Relaxed structures from a DFT study of S on As's site at the As core of the Frank partial of vacancy type in GaAs (F-43m)

They can include metastable forms and reference structures, such as a clean host or a free molecule. Learned potentials proposed many of the starting structures, and made any amorphous part.

The defect in the dipole's cell (As307Ga308S, charge +1), relaxed in r2SCAN:
616
Lattice="21.3215 -21.2769 -1.8854 20.0624 21.2769 1.9412 0 0 16.0337" pbc="T T T"
As 23.969 -11.878 0.048
Ga 26.289 -11.049 0.027
As 26.294 -8.591 0.032
Ga 28.537 -7.614 0.008
As 33.066 -7.439 0.036
Ga 7.864 -6.65 0.04
As 28.512 -5.206 0.023
Ga 24.009 -4.548 0.042
As 7.908 -4.178 0.025
Ga 30.553 -3.878 0.036
Ga 10.267 -3.603 -0.033
Ga 3.342 -2.974 0.026
As 24.101 -2.114 0.041
Ga 29.539 -1.698 0.035
Ga 26.363 -1.225 0.022
As 3.477 -0.488 0.036
As 37.706 -0.354 0.047
As 19.101 -18.343 0.089
Ga 21.485 -17.579 0.092
As 21.583 -15.118 0.069
Ga 23.938 -14.339 0.056
Ga 16.945 -14.1 0.075
As 17 -11.635 0.069
Ga 19.345 -10.948 0.064
Ga 12.43 -10.405 0.076
As 19.378 -8.499 0.062
As 12.445 -7.949 0.088
Ga 21.7 -7.756 0.053
Ga 14.813 -7.39 0.059
Ga 35.275 -6.252 0.054
As 21.708 -5.311 0.054
As 14.844 -4.957 0.062
Ga 17.191 -4.329 0.068
As 35.278 -3.729 0.051
Ga 37.636 -2.849 0.054
As 17.243 -1.91 0.092
Ga 19.559 -1.175 0.071
Ga 12.693 -0.585 0.104
Ga 14.959 2.108 0.232
As 12.599 1.745 0.878
Ga 9.478 7.597 1.824
As 7.394 6.136 1.901
As 14.121 7.685 1.936
As 9.524 10.053 1.883
Ga 11.685 11.354 1.922
Ga 27.478 -14.324 2.017
As 27.485 -11.812 2.028
Ga 29.68 -10.608 2.023
As 29.758 -8.15 2.035
Ga 25.152 -7.773 2.04
Ga 31.891 -6.771 2.045
As 25.152 -5.322 2.043
Ga 27.409 -4.388 2.027
As 31.886 -4.265 2.043
As 4.49 -3.85 2.03
Ga 6.876 -3.202 2.031
Ga 34.053 -2.929 2.048
As 27.725 -1.957 2.031
As 7.128 -0.686 2.042
As 34.063 -0.304 2.04
Ga 4.78 0.296 2.018
Ga 38.943 0.455 2.049
Ga 31.871 0.993 2.029
As 22.989 1.175 2.047
Ga 25.297 1.952 2.034
As 4.95 2.798 1.993
Ga 7.358 3.536 1.964
As 32.155 3.475 2.02
Ga 34.539 4.032 2.022
As 25.302 4.359 2.024
As 18.545 4.524 2.047
Ga 27.647 4.925 2.02
Ga 20.835 5.303 2.028
As 34.651 6.518 2.011
As 27.727 7.358 2.004
As 20.853 7.741 1.995
Ga 30.105 7.861 2.006
Ga 23.167 8.478 1.997
Ga 16.368 8.601 1.971
As 30.125 10.318 1.997
As 23.19 10.921 1.982
As 16.319 11.04 1.952
Ga 25.53 11.599 1.987
Ga 18.625 11.871 1.966
As 25.561 14.046 1.975
As 18.638 14.325 1.955
Ga 20.977 15.1 1.965
As 21.036 17.559 1.956
As 22.68 -18.411 2.095
Ga 17.934 -17.489 2.092
As 25.127 -15.153 2.057
As 18.063 -15.011 2.079
Ga 20.423 -14.277 2.075
As 20.479 -11.814 2.066
As 13.547 -11.336 2.069
Ga 22.814 -11.047 2.055
Ga 15.898 -10.715 2.073
As 22.841 -8.59 2.053
As 15.921 -8.264 2.074
As 8.959 -7.571 2.052
Ga 18.268 -7.622 2.068
Ga 11.307 -6.965 2.061
As 18.293 -5.185 2.073
As 11.319 -4.478 2.063
Ga 20.608 -4.455 2.062
Ga 13.729 -4.115 2.067
As 20.687 -2.019 2.064
As 13.703 -1.718 2.077
Ga 22.995 -1.253 2.05
Ga 16.084 -1.079 2.085
As 16.265 1.313 2.101
Ga 18.532 2.094 2.066
Ga 14.054 5.293 2.144
As 11.615 4.8 2.599
As 12.763 1.497 3.382
As 10.874 6.926 3.685
Ga 12.925 8.316 3.917
As 12.9 10.738 3.928
As 15.15 14.259 3.945
As 17.499 17.6 3.948
As 19.96 20.874 3.946
Ga 26.281 -11.057 4.038
As 26.286 -8.594 4.043
As 12.447 -7.936 4.043
Ga 28.51 -7.578 4.031
As 33.073 -7.458 4.045
As 28.496 -5.182 4.04
Ga 30.55 -3.875 4.044
As 35.278 -3.732 4.05
Ga 3.345 -2.97 4.027
Ga 29.537 -1.695 4.018
Ga 26.365 -1.23 4.046
As 3.485 -0.484 4.001
Ga 1.15 0.394 3.993
As 30.532 0.5 4.038
Ga 35.355 0.517 4.036
As 26.396 1.15 4.047
Ga 15.056 2.113 4.036
As 8.562 2.586 3.997
As 35.615 3.048 4.031
Ga 3.748 3.65 3.991
As 28.736 4.117 4.043
As 21.918 4.45 4.04
Ga 31.123 4.478 4.037
Ga 24.225 5.191 4.044
As 31.212 6.936 4.016
Ga 33.575 7.481 4.018
As 24.276 7.62 4.002
As 17.454 7.785 3.995
Ga 26.615 8.273 3.987
Ga 19.75 8.588 4.002
As 26.644 10.707 3.986
As 19.754 11.035 3.977
Ga 29.018 11.245 3.998
Ga 15.144 11.787 3.955
Ga 22.08 11.793 3.984
As 22.117 14.248 3.972
Ga 24.469 14.955 3.982
Ga 17.469 15.133 3.957
Ga 19.866 18.397 3.956
As 19.107 -18.344 4.098
Ga 21.493 -17.583 4.101
As 21.585 -15.121 4.08
Ga 23.942 -14.344 4.069
Ga 16.944 -14.105 4.081
As 23.964 -11.881 4.059
As 17.001 -11.64 4.074
Ga 19.347 -10.95 4.071
Ga 12.437 -10.392 4.058
As 19.38 -8.5 4.07
Ga 21.703 -7.758 4.06
Ga 14.811 -7.369 4.085
Ga 7.858 -6.647 4.057
Ga 35.276 -6.257 4.059
As 21.711 -5.313 4.063
As 14.835 -4.93 4.095
Ga 24.013 -4.552 4.051
Ga 17.187 -4.326 4.079
As 7.898 -4.173 4.061
Ga 37.635 -2.849 4.062
As 24.103 -2.117 4.056
As 17.244 -1.906 4.072
Ga 19.559 -1.168 4.06
Ga 12.71 -0.789 4.138
As 37.705 -0.353 4.052
Ga 8.254 0.085 4.141
As 19.563 1.263 4.098
Ga 21.864 2.016 4.053
As 15.194 4.506 4.104
Ga 17.455 5.353 4.054
Ga 10.267 -3.653 4.171
Ga 11.032 3.051 4.243
As 10.355 -1.233 4.812
Ga 28.611 1.827 4.8
Ga 9.559 7.347 5.802
As 9.6 9.889 5.834
As 7.361 6.14 5.895
As 14.004 7.53 5.945
Ga 11.689 11.326 5.931
Ga 27.495 -14.317 6.045
As 27.494 -11.812 6.034
Ga 29.715 -10.66 5.959
As 29.773 -8.184 6.005
Ga 31.89 -6.774 6.041
Ga 27.405 -4.377 6.048
As 31.886 -4.263 6.048
As 4.465 -3.856 6.038
As 27.741 -1.95 6.047
As 34.123 -0.335 6.048
Ga 4.661 0.332 6.022
Ga 31.93 0.872 6.039
Ga 25.222 1.911 6.042
As 4.954 2.814 5.988
As 32.153 3.411 6.029
Ga 7.375 3.595 5.992
Ga 34.525 4.022 6.033
As 25.343 4.34 6.031
Ga 27.673 5.06 6.026
Ga 20.818 5.292 6.047
As 34.65 6.51 6.025
As 27.713 7.457 6.012
As 20.866 7.733 6.003
Ga 30.109 7.881 6.014
Ga 16.262 8.522 5.985
Ga 23.177 8.479 6.005
As 30.134 10.334 6.005
As 23.192 10.92 5.99
As 16.287 10.983 5.964
Ga 25.536 11.579 5.996
Ga 18.598 11.844 5.976
As 25.562 14.033 5.989
As 18.627 14.306 5.964
Ga 20.969 15.092 5.972
As 21.036 17.554 5.961
As 22.691 -18.408 6.108
Ga 17.933 -17.488 6.098
As 25.14 -15.153 6.071
As 18.062 -15.009 6.087
Ga 20.422 -14.276 6.083
As 20.479 -11.814 6.076
As 13.537 -11.315 6.076
Ga 22.813 -11.046 6.065
Ga 15.897 -10.728 6.078
As 22.841 -8.589 6.064
As 15.923 -8.282 6.077
Ga 25.152 -7.775 6.052
As 8.974 -7.579 6.059
Ga 18.267 -7.627 6.075
Ga 11.358 -7.096 6.076
As 25.152 -5.322 6.055
As 18.289 -5.192 6.079
As 11.408 -4.666 6.083
Ga 20.603 -4.462 6.067
Ga 13.742 -4.009 6.103
Ga 6.831 -3.178 6.058
Ga 34.068 -2.947 6.055
As 20.659 -2.027 6.071
Ga 22.972 -1.263 6.058
Ga 16.204 -1.033 6.093
As 6.919 -0.644 6.074
Ga 38.953 0.453 6.057
As 22.944 1.164 6.055
As 16.057 1.371 6.146
Ga 18.392 2.109 6.087
As 18.517 4.535 6.079
Ga 13.9 5.082 6.076
As 13.852 -1.561 6.151
As 12.103 3.437 6.378
As 10.379 -1.189 7.339
Ga 28.612 1.829 7.273
As 10.713 6.868 7.848
Ga 12.838 8.212 7.939
As 12.878 10.671 7.938
Ga 26.293 -11.057 8.049
Ga 28.535 -7.612 8.024
As 33.069 -7.45 8.049
As 28.51 -5.205 8.039
As 7.913 -4.176 8.042
Ga 10.276 -3.622 7.983
Ga 3.348 -2.962 8.042
Ga 26.361 -1.225 8.04
Ga 8.33 0.195 7.953
Ga 1.155 0.396 8.029
As 30.531 0.499 8.038
As 26.398 1.154 8.036
As 8.583 2.812 8.033
As 35.616 3.045 8.036
Ga 3.767 3.65 7.995
As 28.736 4.123 8.013
As 21.925 4.447 8.046
Ga 31.124 4.479 8.017
Ga 24.23 5.189 8.018
As 31.212 6.937 8.017
Ga 33.572 7.495 8.022
As 24.275 7.619 8.014
As 17.454 7.781 7.986
Ga 26.614 8.269 8.033
Ga 19.75 8.584 7.994
As 26.641 10.702 8.011
As 19.753 11.03 7.982
Ga 29.013 11.242 8.008
Ga 15.116 11.763 7.959
Ga 22.078 11.789 7.99
As 15.142 14.247 7.953
As 22.11 14.244 7.979
Ga 24.46 14.951 7.985
Ga 17.463 15.128 7.964
As 17.501 17.599 7.955
Ga 19.873 18.4 7.963
As 19.987 20.878 7.954
As 19.103 -18.343 8.103
Ga 21.487 -17.579 8.102
As 21.586 -15.118 8.087
Ga 23.943 -14.339 8.074
Ga 16.946 -14.1 8.091
As 23.971 -11.879 8.066
As 17.001 -11.635 8.086
Ga 19.346 -10.949 8.08
Ga 12.431 -10.405 8.093
As 26.295 -8.596 8.052
As 19.378 -8.499 8.08
As 12.446 -7.949 8.105
Ga 21.701 -7.756 8.069
Ga 14.813 -7.388 8.077
Ga 7.865 -6.648 8.056
Ga 35.274 -6.258 8.068
As 21.708 -5.311 8.071
As 14.844 -4.954 8.081
Ga 24.009 -4.55 8.058
Ga 17.19 -4.328 8.086
Ga 30.552 -3.877 8.052
As 35.277 -3.733 8.066
Ga 37.635 -2.851 8.07
As 24.101 -2.115 8.058
As 17.243 -1.908 8.112
Ga 29.538 -1.697 8.051
Ga 19.559 -1.174 8.089
Ga 12.694 -0.587 8.12
As 3.492 -0.476 8.05
As 37.704 -0.355 8.062
Ga 35.355 0.515 8.059
As 19.567 1.257 8.06
Ga 21.866 2.013 8.06
As 15.11 4.523 8.121
Ga 17.39 5.352 8.082
Ga 14.95 2.12 8.244
Ga 10.718 4.358 8.151
As 12.588 1.751 8.902
Ga 9.473 7.578 9.801
As 14.098 7.66 9.944
As 9.533 10.034 9.892
Ga 11.687 11.341 9.93
Ga 29.68 -10.612 10.025
As 29.759 -8.153 10.047
Ga 27.408 -4.387 10.044
As 4.5 -3.842 10.043
Ga 6.888 -3.178 10.043
As 27.725 -1.957 10.047
As 7.165 -0.662 10.026
Ga 4.805 0.309 10.029
Ga 31.871 0.994 10.046
As 4.963 2.811 10.018
As 32.156 3.475 10.037
Ga 7.363 3.605 10.026
Ga 34.54 4.032 10.038
As 25.303 4.358 10.041
Ga 27.648 4.925 10.037
Ga 20.826 5.302 10.046
As 7.368 6.177 9.954
As 34.652 6.518 10.028
As 27.728 7.357 10.021
As 20.852 7.74 10.01
Ga 30.106 7.861 10.023
Ga 23.166 8.477 10.014
Ga 16.346 8.589 9.981
As 30.126 10.317 10.013
As 23.191 10.921 9.998
As 16.311 11.029 9.968
Ga 25.53 11.6 10.004
Ga 18.618 11.866 9.981
As 25.563 14.048 9.992
As 18.637 14.322 9.971
Ga 20.977 15.101 9.981
As 21.041 17.561 9.972
As 22.669 -18.411 10.112
Ga 17.934 -17.49 10.107
As 25.123 -15.154 10.085
As 18.063 -15.011 10.095
Ga 20.423 -14.277 10.091
Ga 27.474 -14.321 10.064
As 20.479 -11.815 10.083
As 27.482 -11.811 10.064
As 13.547 -11.335 10.087
Ga 22.814 -11.047 10.072
Ga 15.899 -10.715 10.089
As 22.841 -8.59 10.07
As 15.921 -8.264 10.091
Ga 25.152 -7.773 10.057
As 8.96 -7.573 10.066
Ga 18.268 -7.622 10.085
Ga 11.308 -6.967 10.08
Ga 31.891 -6.773 10.054
As 25.152 -5.322 10.059
As 18.293 -5.185 10.091
As 11.32 -4.48 10.086
Ga 20.607 -4.456 10.079
As 31.886 -4.267 10.056
Ga 13.727 -4.11 10.086
Ga 34.053 -2.929 10.063
As 20.686 -2.019 10.083
As 13.698 -1.711 10.099
Ga 22.994 -1.253 10.067
Ga 16.08 -1.076 10.104
As 34.063 -0.304 10.056
Ga 38.943 0.455 10.062
As 22.99 1.175 10.064
As 16.252 1.317 10.116
Ga 25.297 1.952 10.051
Ga 18.522 2.094 10.084
As 18.534 4.524 10.065
Ga 13.993 5.267 10.145
As 11.564 4.755 10.547
As 12.735 1.511 11.432
As 10.863 6.896 11.672
Ga 12.913 8.293 11.928
As 12.896 10.721 11.941
Ga 28.512 -7.581 12.044
Ga 3.342 -2.972 12.036
Ga 29.537 -1.695 12.033
As 3.479 -0.487 11.997
Ga 1.146 0.393 12.002
As 35.615 3.048 12.047
Ga 3.731 3.65 11.993
As 31.213 6.936 12.033
Ga 33.576 7.481 12.035
As 24.276 7.619 12.018
As 17.45 7.783 12.003
Ga 26.615 8.272 12.004
Ga 19.747 8.586 12.015
As 26.644 10.706 12.002
As 19.753 11.034 11.992
Ga 29.018 11.244 12.014
Ga 15.138 11.779 11.971
Ga 22.08 11.794 11.999
As 15.148 14.254 11.96
As 22.12 14.25 11.987
Ga 24.473 14.961 11.996
Ga 17.467 15.13 11.972
As 17.499 17.599 11.963
Ga 19.866 18.397 11.97
As 19.959 20.874 11.956
As 19.102 -18.344 12.115
Ga 21.485 -17.583 12.117
As 21.58 -15.121 12.099
Ga 23.934 -14.344 12.089
Ga 16.943 -14.106 12.097
As 23.962 -11.88 12.079
As 17.001 -11.641 12.091
Ga 19.346 -10.95 12.088
Ga 26.276 -11.048 12.06
Ga 12.437 -10.391 12.076
As 26.285 -8.588 12.063
As 19.38 -8.501 12.087
As 12.446 -7.935 12.063
Ga 21.702 -7.758 12.077
As 33.071 -7.455 12.057
Ga 14.811 -7.369 12.101
Ga 7.857 -6.651 12.069
Ga 35.275 -6.255 12.072
As 21.711 -5.313 12.079
As 28.498 -5.184 12.056
As 14.834 -4.929 12.112
Ga 24.013 -4.551 12.067
Ga 17.186 -4.324 12.096
As 7.896 -4.179 12.068
Ga 30.551 -3.875 12.059
As 35.277 -3.731 12.065
Ga 37.635 -2.848 12.077
As 24.103 -2.117 12.072
As 17.239 -1.904 12.091
Ga 19.556 -1.168 12.078
Ga 26.366 -1.231 12.063
As 37.705 -0.352 12.066
Ga 8.249 0.082 12.147
As 30.533 0.499 12.055
Ga 35.355 0.517 12.051
As 26.398 1.149 12.064
As 19.561 1.263 12.112
Ga 21.862 2.015 12.069
Ga 15.044 2.111 12.055
As 8.547 2.588 12.074
As 28.737 4.116 12.06
As 21.916 4.449 12.055
As 15.167 4.506 12.106
Ga 31.124 4.478 12.054
Ga 24.224 5.19 12.06
Ga 17.435 5.351 12.07
Ga 10.261 -3.651 12.193
Ga 12.694 -0.784 12.158
Ga 11.008 3.119 12.266
As 10.338 -1.23 12.835
Ga 28.612 1.827 12.817
Ga 9.562 7.335 13.77
As 9.589 9.889 13.841
As 7.375 6.091 13.948
Ga 11.684 11.328 13.935
Ga 29.712 -10.661 13.972
As 29.773 -8.185 14.021
As 6.869 -0.683 14.04
Ga 4.622 0.312 14.032
As 4.904 2.795 14.006
As 32.153 3.411 14.046
Ga 7.31 3.516 14.027
Ga 34.525 4.022 14.05
As 25.344 4.34 14.046
Ga 27.673 5.06 14.042
As 34.649 6.51 14.041
As 14.016 7.533 13.959
As 27.713 7.457 14.028
As 20.864 7.733 14.016
Ga 30.109 7.881 14.031
Ga 16.274 8.524 13.997
Ga 23.175 8.478 14.02
As 30.134 10.334 14.022
As 23.191 10.919 14.005
As 16.29 10.986 13.98
Ga 25.535 11.578 14.011
Ga 18.601 11.845 13.991
As 25.56 14.031 14.003
As 18.627 14.307 13.979
Ga 20.969 15.091 13.986
As 21.034 17.554 13.975
As 22.677 -18.411 14.127
Ga 17.932 -17.489 14.117
As 25.138 -15.154 14.089
As 18.059 -15.01 14.105
Ga 20.417 -14.276 14.101
Ga 27.496 -14.32 14.06
As 20.476 -11.814 14.093
As 27.492 -11.814 14.052
As 13.537 -11.316 14.093
Ga 22.81 -11.044 14.083
Ga 15.897 -10.729 14.095
As 22.84 -8.587 14.081
As 15.923 -8.283 14.093
Ga 25.149 -7.768 14.069
As 8.972 -7.578 14.074
Ga 18.267 -7.628 14.092
Ga 11.355 -7.091 14.095
Ga 31.89 -6.772 14.055
As 25.152 -5.317 14.072
As 18.289 -5.193 14.095
As 11.403 -4.659 14.106
Ga 20.603 -4.462 14.084
Ga 27.408 -4.379 14.064
As 31.886 -4.263 14.063
Ga 13.739 -4.011 14.12
As 4.45 -3.868 14.051
Ga 6.815 -3.21 14.065
Ga 34.069 -2.946 14.071
As 20.659 -2.027 14.087
As 27.744 -1.951 14.063
Ga 22.972 -1.263 14.074
Ga 16.194 -1.033 14.112
As 34.124 -0.335 14.064
Ga 38.952 0.452 14.073
Ga 31.931 0.872 14.056
As 22.944 1.164 14.069
Ga 25.223 1.911 14.057
Ga 18.392 2.108 14.101
As 18.512 4.534 14.089
Ga 13.916 5.082 14.101
Ga 20.815 5.291 14.06
As 13.839 -1.564 14.166
As 16.057 1.372 14.161
As 12.071 3.438 14.434
Ga 28.612 1.829 15.29
As 10.349 -1.157 15.362
As 10.761 7.117 15.855
Ga 8.183 0.096 15.959
Ga 1.145 0.392 16.047
S 8.315 2.575 16.01
Ga 3.744 3.65 16.016
As 28.736 4.123 16.029
Ga 31.124 4.479 16.034
Ga 24.23 5.189 16.033
As 31.212 6.937 16.034
Ga 33.571 7.495 16.039
As 24.274 7.619 16.03
As 17.459 7.784 16.003
Ga 12.933 8.324 15.954
Ga 26.613 8.27 16.05
Ga 19.754 8.584 16.011
As 12.899 10.746 15.954
As 26.64 10.702 16.028
As 19.753 11.03 15.998
Ga 29.012 11.242 16.025
Ga 15.142 11.797 15.975
Ga 22.077 11.786 16.006
As 22.106 14.239 15.995
As 15.15 14.27 15.969
Ga 24.454 14.941 16
Ga 17.472 15.138 15.98
As 17.503 17.606 15.971
Ga 19.874 18.402 15.978
As 19.986 20.879 15.967
As 30.531 0.499 16.054
Ga 35.356 0.515 16.077
As 26.399 1.154 16.052
As 19.57 1.257 16.074
Ga 21.868 2.013 16.075
As 35.615 3.045 16.054
As 21.926 4.447 16.059
As 15.126 4.517 16.142
Ga 17.404 5.355 16.1
Ga 11.172 4.785 16.199
